ordered Mg0.75Cd0.25Te(113) surface in P-4m2, no. 115 by r²SCAN+rVV10 -> surface energy σ 0.5 J/m2
Ta2Mn3Ru(11-20) surface in P63/mmc, no. 194 by r2SCAN -> surface energy σ 2.7 J/m2
Y2Rh3Ge(10-11) surface in R-3m, no. 166 by r2SCAN -> surface energy σ 1.6 J/m2
RhAuSn2 in P-3m1, (10-10) surface by r2SCAN -> surface energy σ 0.9 J/m2
Pr2MgIr2(112) surface in Immm, no. 71 by r2SCAN -> surface energy σ 1.1 J/m2
BiTeCl in P63mc, (10-12) surface by r²SCAN+rVV10 (remark: perhaps lowered by a distortion) -> surface energy σ 0.5 J/m2
V6O11 in P-1, (102) surface by r²SCAN+U+rVV10 -> surface energy σ 1.2 J/m2
TmFeAl(211) surface in Amm2, no. 38 by r2SCAN -> surface energy σ 1.6 J/m2